orthorhombic Ga4AlAsP4 (Imm2); GGA-PBEsol (remark: doubtful); CBM effective mass 0.32 m_e
cubic BaNdPt4 (F-43m); MACE-MPA-0 (machine-learned potential); wavenumber of the lowest-lying optical phonon at the Brillouin zone centre (negative if imaginary) 77.04 cm^-1
TaMoNiAl (F-43m), +1.5% uniaxial strain along [001]; SevenNet-0 (machine-learned potential); strain energy per atom 0.484 meV per atom; longitudinal stress in uniaxial tension (+) or compression (−) 0.673 GPa
monoclinic RbTlIn2ICl3 (Pm); HSE12; theoretical Eg (direct) 2.977 eV
monoclinic HfZr2Pd4As4 (Pm), +0.75% [001] uniaxial strain; GGA-PBEsol (remark: doubtful: the average over energy may be far from the value at the Fermi level itself, and can even change the other way); density of electronic states g(E) within roughly 0.4 eV on either side of the Fermi level 0.252 states/eV per atom
trigonal Ta2MoSe4Te2 (P3m1); HSE (remark: doubtful: it includes the strain energy of another functional's geometry); ΔEf -0.7 eV atom⁻¹
high quartz (SiO2), +0.8% [0001] uniaxial strain; LDA (remark: doubtful); mh* (harmonic average over directions) 2.564 m_e
orthorhombic HfVNi4 (Pmmn), same cell size and shape as VMoNi4; HSE; theoretical bandgap 0.0 eV